1. BiTaO4 in P-1, (1-10) surface: DFT (r2SCAN) surface energy γ 0.79 J/m²
2. AlCo5Sc12 in Immm, orthorhombic: r²SCAN, for the best-conducting or the mean polarisation (remark: above a zero of ε1 at 0.50 eV that is too damped to count) ħω_p of the lowest plasmon (most conductive polarisation or polarisation average) 13.15 eV
3. BaWN3 in P21/c: DFT (r2SCAN) calculated density 7.19 g/cm^3, ΔE vs. competing phases 37 meV per atom, cohesive energy (E_coh) 5.67 eV atom⁻¹
4. InLa4Sb2 in I-42d, tetragonal: r²SCAN+rVV10 hyperbolic bandwidth 0.00 eV, C* 4, L* value 70, a* (redness/greenness) -2, CIE b* 4, lowest plasma energy Ep over electric-field directions 1.43 eV
5. Pd2Sr3P3 in Cmcm, orthorhombic: r²SCAN, for the best-conducting or the mean polarisation (remark: above a zero of ε1 at 1.17 eV that is too damped to count) ħω_p of the lowest plasmon (most conductive polarisation or polarisation average) 14.19 eV
6. CF-type Al2CaO4: Boltzmann equation in r²SCAN fractional contribution of intermode tunnelling to κph at room temperature from the phonon Boltzmann equation in r2SCAN 5.39 %, highest-to-lowest directional ratio of lattice thermal conductivity κl at room temperature obtained by solving the BTE with r2SCAN force constants 2.29, lowest directional κL at room temperature (r2SCAN, phonon BTE) 9.71 W/(m K), average relative linewidth ⟨Γ/ω⟩ at room temperature from the r2SCAN phonon Boltzmann equation 1.01 %, r2SCAN direction-averaged lattice thermal conductivity κL at room temperature 14.17 W/(m K)
7. HfSc4N5 in R-3m, rhombohedral, start: r²SCAN: G0W0 from r²SCAN (remark: a lower bound) τh at 2 eV (G₀W₀) 32.9 fs, inelastic mean free path (IMFP) of 2 eV holes from G₀W₀ 10.3 nm
8. SrZn5 in P6/mmm: r²SCAN, for the best-conducting or the mean polarisation (remark: above a zero of ε1 at 1.42 eV that is too damped to count) ħω_p of the lowest plasmon (most conductive polarisation or polarisation average) 11.60 eV
9. InNaSe2 in R-3m, rhombohedral, temperature: 300, carriers: electrons, doping: 19: r²SCAN's bands with HSE06's correction to the gap (with spin-orbit coupling) theoretical SOC-corrected band gap 1.79 eV
10. Bi2In2Sc5 in Cmce, orthorhombic: r²SCAN+rVV10 hyperbolic bandwidth 0.00 eV, C* 1, L* value 70.8, a* (redness/greenness) 1, CIE b* 0.0, lowest plasma energy Ep over electric-field directions 0.79 eV
11. Zn4OTe3 in P-43m, cubic: Boltzmann equation in the hybrid HSE06 κL,max/κL,min at room temperature (HSE06, BTE) 1.00, HSE06 Boltzmann-transport lattice thermal conductivity κl along the poorest-conducting direction at room temperature 3.06 W/(m K), mean relative phonon linewidth at room temperature (HSE06) 2.7 %, HSE06-BTE ⟨κl⟩ at room temperature 3.06 W/(m K)
12. In4CdAs4Se in R3m, rhombohedral: HSE06+D3 theoretical smallest valence-to-conduction band separation at the same k-point 0.58 eV, theoretical SOC-corrected band gap 0.45 eV, calculated density 5.75 g/cm^3, ΔE vs. competing phases 10 meV per atom